Within r²SCAN, CaNb2O21P6 (space group #12) is found to have a formation enthalpy of -2.59 eV atom⁻¹.
Within r²SCAN, Al3RhLa (space group #107) is found to have an interband imaginary permittivity ε″ at 0.5 eV of 74, an interband imaginary permittivity ε″ at 0.75 eV of 66, an interband imaginary permittivity ε″ at 1 eV of 40, an interband imaginary permittivity ε″ at 1.25 eV of 23, an interband imaginary permittivity ε″ at 1.5 eV of 20 and an interband imaginary permittivity ε″ at 2 eV of 14.
Sn4TeS3 (space group Pm) was studied in r2SCAN+rVV10 shifted to the HSE06 gap, where its zero-frequency electronic refractive index equals 3.86, its high-frequency dielectric constant equals 14.9, its refractive index n (λ = 589 nm) equals 5.29, its Δn(λ → ∞) equals 0.238, its birefringence at 589 nm equals 1.032 and its photon energy at which the direct absorption coefficient reaches 1 μm⁻¹ equals 1.16 eV.
Within r2SCAN+rVV10, C10H16N2O8Pd (space group #1) is found to have a hole band mass in a direction inclined at 9° to [100] of 5.8 m_e and an effective mass of holes at 6° to the b-axis of 42 m_e.
Ga8FeEr2 (space group #123) was studied in r²SCAN, where its mean atoms-in-molecules (AIM) basin volume for Er equals 15.4 Å3, its mean atoms-in-molecules (AIM) basin volume for Fe equals 13.5 Å3 and its mean atoms-in-molecules (AIM) basin volume for Ga equals 18.7 Å3.
TiFeAl2 (space group F-43m) was studied in HSE06, where its calculated energy band gap equals 0.00 eV.
Pt2Sr3Sb4 (space group #12) was studied in r2SCAN+rVV10, where its color coordinate L* equals 70, its CIELAB red-green coordinate a* equals 0.00, its b* equals -5 and its colour coordinate C* (CIELAB) equals 5.
Within r²SCAN, Cd2NaRbSb2 (space group #164) is found to have a r2SCAN band gap before spin-orbit correction of 0.11 eV.